* α-quartz SiO2, C_Si-Cu_i, charge 0, spin 1/2, about C2 symmetry, nucleus: Si with 4 O at 1.59 to 1.67 Å, 3.76 Å from the atom with the most spin, mean of 2 alike: r2SCAN on HSE06 geometries spin density integrated over the atom's Voronoi cell 0.001 electrons
* gas-phase dissociation MoO2Cl(OtBu)⁺ → MoO2Cl + OtBu⁺ (rearranged): ωB97M-V//ωB97X-D3(BJ) (remark: not checked against measurements) dissociation energy (T = 0 K) 0.05 eV
* adsorbed CH3C(CH2)NH2 on Al-terminated θ-CuAl2(001): rev-vdW-DF2 ZPE change on adsorption 0.04 eV, q_ads (Bader) -1.48 e, Δφ on adsorption at 1.46 nm² per adsorbate -0.43 eV, harmonic ν_max of the adsorbate 3328 cm-1
* (100) germanium with a 2×1 dimer reconstruction and every dimer atom singly Cl-terminated, etch step (*Ge)2(*GeCl)GeCl + HF(g) → (*Ge)2(*GeCl)GeF + HCl(g) (HF replacing Cl), 1.28 nm² cell: HSE06-D3(BJ)//r2SCAN+rVV10 with a CCSD(T) cluster correction (remark: not checked against measurements) energy change on adsorption of the intact reactant (negative if bound) -0.20 eV, overall reaction energy (isolated reactants to isolated products) 0.44 eV, ΔE_rxn from isolated reactants to adsorbed products (before desorption) 0.31 eV, energy required to desorb the volatile reaction product 0.12 eV